Task: estimate the OFR2 result for defect chalcopyrite ZnGa2S4 (space group I-4).
Answer: average volume per atom 20.5 Å^3/atom